[rev-vdW-DF2] OH-terminated α-cristobalite SiO2(101) with 4.9 single Si-OH groups per nm², band of the symmetric C-H stretch of CH2 bonded to C and N (the higher in wavenumber of 2 such; one mode per cell) at the reacting site after the step O-H* + Hf(NEtMe)4 → O-Hf(NEtMe)3* + HNEtMe, cell area 1.6 nm² (remark: the product may have lower forms): avg. bond length (stretching bonds) = 1.110 Å
[rev-vdW-DF2] clean Si(100)-p(2×2) with buckled dimers, band of the symmetric C-H stretch of CH3 bonded to Si (3 modes per cell) at the reacting site after the step SiMe3Cl → SiMe3* + Cl*, cell area 1.2 nm² (remark: the product may have lower forms): avg. bond length (stretching bonds) = 1.104 Å